PBEsol run on NiAs-type BaO (P63/mmc), -1% biaxial strain in the (10-10) plane finished: strain energy E_s = 1.836 meV per atom, ⟨σ_∥⟩ (tension positive) = -1.377 GPa
SevenNet-0 (machine-learned potential) run on LaNiCuSi2 (P4/nmm, tetragonal), (001)-plane biaxial strain: +0.5% finished: strain energy E_s = 0.323 meV per atom, ⟨σ_∥⟩ (tension positive) = 0.623 GPa